First-principles data

compound	space group	theory	electron effective mass [m_e]
Hf1 O6 Sr2 Zr1	Pmm2	PBEsol	0.57